| Compound | Space group | System | Functional | Remark | Result |
|---|---|---|---|---|---|
| Al3O6Y | C2/c | - | r2SCAN | - | constant-volume specific heat capacity at 298 K 0.635 J g⁻¹ K⁻¹ |
| BiInS4Zn | Imma | - | r2SCAN | - | vibrational contribution to the free energy at 50 K 31 meV per atom; vibrational contribution to the free energy at 100 K 27 meV per atom; vibrational contribution to the free energy at 200 K 7 meV per atom; vibrational contribution to the free energy at 298 K -24 meV per atom; vibrational contribution to the free energy at 600 K -161 meV per atom; vibrational contribution to the free energy at 1000 K -401 meV per atom |
| Ag2HgGeTe3S | Cm | holes | r2SCAN with spin–orbit coupling | The undoped crystal's own electrons and holes change the coefficient by 10 μV/K or more up to 10¹⁹ per cm³ at 600 K and up to 10²⁰ at 900 K, and the second set's often at heavier doping and lower temperature too. Those values, of which some even have their sign reversed, hang on the gap, and on giving electrons and holes the same relaxation time. r2SCAN usually makes a gap too narrow. HSE06 gives these bands a gap of 0.62 eV | thermoelectric power (TEP) at 600 K with doping of 1e+18 per cubic centimetre -15 μV/K; thermoelectric power (TEP) at 600 K with doping of 1e+19 per cubic centimetre 316 μV/K; thermoelectric power (TEP) at 600 K with doping of 1e+20 per cubic centimetre 201 μV/K; thermoelectric power (TEP) at 600 K with doping of 1e+21 per cubic centimetre 92 μV/K |
| Au2Si2Y | I4/mmm | - | PBEsol with spin–orbit coupling | - | λ 0.38; partial λ of the lowest three phonon branches relative to λ_tot 27 %; SC transition temperature (Tc) 0.16 K; Tc^aniso 0.19 K; McMillan Tc 0.20 K; Allen–Dynes Tc 0.20 K |